We ran SCAN on a sheet of 3R-NbS₂ (3-layer-thick film) and found that its electronic density of states near the Fermi level (within about 0.2 eV) is 0.835 states/eV per atom.
When the neutral v(K) defect in CsKTl₂O₂ (P-1, triclinic) (36-atom supercell) is calculated with PBEsol, the calculated largest Eg near the Fermi energy is 1.316 eV and the calculated HOMO-LUMO energy gap ΔEHL is 0.000 eV.
When CsRbCu2Hf2N4 (I-42m) is calculated with PBE, the enthalpy of mixing ΔH_mix from the P-4m2 end members RbCuHfN₂ and CsCuHfN₂ is 1.344 meV per atom.
When the (010) surface of TiVO4 (Cmmm) (9.9 Å film) is calculated with PBE, the net spin moment is 0.2 Bohr magnetons per atom.
We ran LAK on NaLiTaNbS6 (R3) and found that its orientationally averaged effective hole mass (harmonic average) is 1.097 m0.
We ran PBEsol on a (100) slab of NbAsP (C2/m, monoclinic) (d_slab = 16.1 Å) (remark: doubtful: it includes the strain energy of another functional's geometry) and found that its E_surf is 1.7 J/m².
We ran PET-OMAD-S (machine-learned potential) on In₃GaTe₄ (I-42m, tetragonal) and found that its formation energy per atom is -0.3 eV per atom.
When HfTi₃S₂O₆ (C2/m, monoclinic) is calculated with PBE (remark: doubtful: the cell and its end members may not have kept one structure), the enthalpy of mixing ΔH_mix from the Cmmm end members HfTi₃O₈ and HfTi₃S₈ is 176.2 meV per atom.
When the Sn(Sb) defect (next to 3 Al and 1 In) in InAlSb₂ (R3m, rhombohedral) (1 out of 14) is calculated with r2SCAN, the a-axis length is 4.491 Å, the unit-cell edge length c is 22.14 Å, the average distance from the dopant site to its 4 nearest neighbors is 2.701 Å and the relative change in mean atomic volume is -0.010 %.
We ran PBE+rVV10L on a sheet of NbSSe (Pm) (2 layers) and found that its electronic density of states near the Fermi level (within about 0.2 eV) is 0.776 states/eV per atom.
We ran MACE-MPA-0 (machine-learned potential) on CoAuAs₂S₂ (P2₁, monoclinic) and found that its bulk modulus B0 is 111 GPa.
When a sheet of skippenite (Bi₂Se₂Te) (1L) is calculated with PBE, the conduction band minimum below the vacuum level is 4.8 eV.
When the neutral Siᵢ defect in SnGe₄Si₇ (P1, triclinic) (24-atom simulation cell, with respect to the elemental phases) is calculated with PET-OMAD-S (machine-learned potential), the energy of formation is 3.1 eV.
When the Sb(Ge) defect in GeBi₂Te₄ (R-3m, rhombohedral) (1 out of 4) is calculated with TPSS (remark: doubtful: it includes the strain energy of another functional's geometry), the substitution energy is 0.6 eV.
We ran r2SCAN on TaNb₃N₄ (Imm2, orthorhombic) and found that its electronic density of states near the Fermi level (within about 0.4 eV) is 0.171 states/eV per atom.
When KNaBi₈O₁₂I₂ (Immm, orthorhombic) is calculated with SevenNet-0 (machine-learned potential), the maximum phonon frequency at Γ (simulation cell) is 627.2 1/cm.
We ran PBE on Hf substituting for Nb (site 2 of 2) in TaNb3C4 (P-6m2) (1 in 12) (remark: doubtful: it includes the strain energy of another functional's geometry) and found that its substitution energy is -0.5 eV.
We ran PBE on a (100) slab of monoclinic Ga₂O₃ (d_slab = 17.9 Å) (remark: doubtful: it includes the strain energy of another functional's geometry) and found that its E_surf is 0.4 J/m².
When N substituting for O (site 4 of 5) in HfWO5 (Pm) (2.86% N) is calculated with r2SCAN (remark: doubtful: the cells may differ in a second way, such as a distortion that only some of them made, so their differences needn't come from the stated change), the electronic density of states near the Fermi level (within about 0.4 eV) is 0.081 states/eV per atom.
We ran PBE+D3(BJ) on SnSSe (P6₃mc, hexagonal) and found that its calculated Eg (direct) is 0.903 eV.
When a neutral Sc-on-Y antisite in Y2Sc2InN5 (C2/m) (30-atom cell) is calculated with PBE, the average outward movement of the atoms coordinating the defect site is -0.071 Å and the maximum change in position of a host atom is 0.079 Å.
We ran PBEsol on HfZr₂Ti₂N₅ (C2/m, monoclinic) and found that its formation energy per atom is -1.9 eV per atom.
We ran PBE on a (010) slab of MgZn₃O₄ (Amm2, orthorhombic) (d_slab = 7.9 Å) and found that its ionisation energy is 5.9 eV.
When HfMoN2 (P-6m2) is calculated with PBEsol, the electronic density of states near the Fermi level (within about 0.4 eV) is 0.284 states/eV per atom.